Simulation summary

Ba2Bi3 (Immm), r2SCAN structure, axes a < b < c | HSE06 hybrid DFT (remark: without dispersion, so weakly bound layers or chains may lie too far apart) | Sharvin conductance per unit area through the (001) plane: 0.0573 ×10¹⁵ S/m² | Sharvin conductance per unit area through the (100) plane: 0.218 ×10¹⁵ S/m² | Sharvin conductance per unit area through the (010) plane: 0.437 ×10¹⁵ S/m² | Sharvin conductance per unit area through the (110) plane: 0.306 ×10¹⁵ S/m² | Sharvin conductance per unit area through the (101) plane: 0.200 ×10¹⁵ S/m² | Sharvin conductance per unit area through the (011) plane: 0.350 ×10¹⁵ S/m²
CsCl-type RuSi (Pm-3m) | HSE06 hybrid DFT (remark: not checked against measurements) | Sharvin conductance per unit area through the (001) plane: 0.436 ×10¹⁵ S/m² | Sharvin conductance per unit area through the (110) plane: 0.437 ×10¹⁵ S/m² | Sharvin conductance per unit area through the (111) plane: 0.441 ×10¹⁵ S/m² | direction-averaged specific Sharvin conductance: 0.437 ×10¹⁵ S/m²
In2NSr4 (I4_1/amd, tetragonal), at the r2SCAN equilibrium geometry | HSE06 hybrid DFT | Sharvin conductance per unit area through the (001) plane: 0.0475 ×10¹⁵ S/m² | Sharvin conductance per unit area through the (100) plane: 0.207 ×10¹⁵ S/m² | Sharvin conductance per unit area through the (110) plane: 0.214 ×10¹⁵ S/m² | Sharvin conductance per unit area through the (101) plane: 0.205 ×10¹⁵ S/m² | Sharvin conductance per unit area through the (111) plane: 0.213 ×10¹⁵ S/m²
LiLuSn (P63mc), r2SCAN structure | DFT (PBEsol) | Sharvin conductance per unit area through the (0001) plane: 0.137 ×10¹⁵ S/m² | Sharvin conductance per unit area through the (10-10) plane: 0.161 ×10¹⁵ S/m² | Sharvin conductance per unit area through the (11-20) plane: 0.164 ×10¹⁵ S/m² | Sharvin conductance per unit area through the (10-11) plane: 0.154 ×10¹⁵ S/m²
CsC8 (cesium graphite) (P6/mmm, hexagonal), at the r2SCAN equilibrium geometry | LAK | Sharvin conductance per unit area through the (0001) plane: 0.0730 ×10¹⁵ S/m² | Sharvin conductance per unit area through the (10-10) plane: 0.403 ×10¹⁵ S/m² | Sharvin conductance per unit area through the (11-20) plane: 0.419 ×10¹⁵ S/m² | Sharvin conductance per unit area through the (10-11) plane: 0.334 ×10¹⁵ S/m²
epsilon-Au3In, axes labelled so that a is shorter than b | HSE06 hybrid DFT (remark: not checked against measurements) | Sharvin conductance per unit area through the (001) plane: 0.729 ×10¹⁵ S/m² | Sharvin conductance per unit area through the (100) plane: 0.822 ×10¹⁵ S/m² | Sharvin conductance per unit area through the (010) plane: 0.812 ×10¹⁵ S/m² | Sharvin conductance per unit area through the (110) plane: 0.842 ×10¹⁵ S/m² | Sharvin conductance per unit area through the (101) plane: 0.805 ×10¹⁵ S/m² | Sharvin conductance per unit area through the (011) plane: 0.775 ×10¹⁵ S/m²
Zr2Ni2In (P4/mbm), r2SCAN structure | LAK | Sharvin conductance per unit area through the (001) plane: 0.744 ×10¹⁵ S/m² | Sharvin conductance per unit area through the (100) plane: 0.309 ×10¹⁵ S/m² | Sharvin conductance per unit area through the (110) plane: 0.288 ×10¹⁵ S/m² | Sharvin conductance per unit area through the (101) plane: 0.687 ×10¹⁵ S/m² | Sharvin conductance per unit area through the (111) plane: 0.647 ×10¹⁵ S/m²
C2NiY (Amm2, orthorhombic), r2SCAN-relaxed structure, a < b < c | r2SCAN meta-GGA (remark: the lattice has imaginary phonons at 295 K in one or more functionals) | Sharvin conductance per unit area through the (001) plane: 0.186 ×10¹⁵ S/m² | Sharvin conductance per unit area through the (100) plane: 0.573 ×10¹⁵ S/m² | Sharvin conductance per unit area through the (010) plane: 0.277 ×10¹⁵ S/m² | Sharvin conductance per unit area through the (110) plane: 0.458 ×10¹⁵ S/m² | Sharvin conductance per unit area through the (101) plane: 0.498 ×10¹⁵ S/m² | Sharvin conductance per unit area through the (011) plane: 0.246 ×10¹⁵ S/m²
Au3Zr (Pmmn, orthorhombic), r²SCAN meta-GGA geometry, axes labelled b, c, a from longest to shortest | HSE06 hybrid DFT | Sharvin conductance per unit area through the (111) plane: 0.503 ×10¹⁵ S/m²
SSn3Zr5 (P6_3/mcm, hexagonal), at the r2SCAN equilibrium geometry | LAK | Sharvin conductance per unit area through the (0001) plane: 0.326 ×10¹⁵ S/m² | Sharvin conductance per unit area through the (10-10) plane: 0.184 ×10¹⁵ S/m² | Sharvin conductance per unit area through the (11-20) plane: 0.189 ×10¹⁵ S/m² | Sharvin conductance per unit area through the (10-11) plane: 0.288 ×10¹⁵ S/m²
IrY3 (Pnma, orthorhombic), relaxed using the r2SCAN functional, c the shortest axis and b the longest | LAK | Sharvin conductance per unit area through the (111) plane: 0.245 ×10¹⁵ S/m²
Nb5Cu4Si4 (I4/m), r2SCAN structure | r2SCAN with spin–orbit coupling | Sharvin conductance per unit area through the (001) plane: 0.297 ×10¹⁵ S/m² | Sharvin conductance per unit area through the (100) plane: 0.243 ×10¹⁵ S/m² | Sharvin conductance per unit area through the (110) plane: 0.247 ×10¹⁵ S/m² | Sharvin conductance per unit area through the (101) plane: 0.292 ×10¹⁵ S/m² | Sharvin conductance per unit area through the (111) plane: 0.288 ×10¹⁵ S/m²